Within rev-vdW-DF2, Si2H6* → SiH3SiH2* + H* on Ru(0001) precovered with 5.9 Cl/nm² (slab cell with a surface area of 1.02 nm²) (remark: this method missed its lab check on clean surfaces' barriers; an adsorbate has partly split) is found to have a reverse activation barrier from the separately adsorbed products of 0.59 eV.